Simulation summary

Compound	Space group	System	Method	Remark	Result
CrNbS4	Cmmm, no. 65	-	LDA	-	DOS near EF (about ±0.2 eV) 0.551 states/eV per atom; spin polarisation near the Fermi level 17.12 %; maximum spin magnetic moment on a single atom 2.132 μ_B
SnTe	Fm-3m	on the lattice of GeTe	PBEsol+SOC	doubtful	DOS near EF (about ±0.2 eV) 0.097 states/eV per atom
InAlB2Sb4	Cm, no. 8	-1% biaxial strain in the (001) plane	PBE	-	DOS near EF (about ±0.2 eV) 0.121 states/eV per atom
zinc-blende gallium bismide	-	-2% biaxial strain in the (110) plane	PBEsol+SOC	-	DOS near EF (about ±0.2 eV) 0.133 states/eV per atom
PtNi3Si4	Pm	at 7.5 GPa	LDA	-	DOS near EF (about ±0.2 eV) 0.253 states/eV per atom
ordered W0.5Mo0.5	Cmmm, no. 65	+1% uniaxial strain along [001]	PBEsol	-	DOS near EF (about ±0.2 eV) 0.527 states/eV per atom; mean Fermi speed 8.028 10⁵ m/s; σ (uniaxial, tension positive) 3.297 GPa
WTeO6	Pmm2, no. 25	-	r²SCAN	doubtful	DOS near EF (about ±0.2 eV) 0.033 states/eV per atom
HfSnSe2Te2	-	two-dimensional crystal	MS2	-	DOS near EF (about ±0.2 eV) 0.239 states/eV per atom
PdSnSb2	R3m	+2.25% shear strain between [11-20] and [1-100]	WC	-	DOS near EF (about ±0.2 eV) 0.407 states/eV per atom; mean Fermi speed 7.044 10⁵ m/s
β-NiMn	-	-	LAK	-	DOS near EF (about ±0.2 eV) 0.337 states/eV per atom; mean Fermi speed 6.011 10⁵ m/s; spin polarisation near the Fermi level -11.12 %; maximum spin magnetic moment on a single atom 3.935 μ_B
In2Ag3Sn2	C2/m	+0.75% shear strain between [100] and [010]	r²SCAN	-	DOS near EF (about ±0.2 eV) 0.316 states/eV per atom
CuPt-type PtAg	-	-	AM05	-	DOS near EF (about ±0.2 eV) 0.388 states/eV per atom; mean Fermi speed 8.541 10⁵ m/s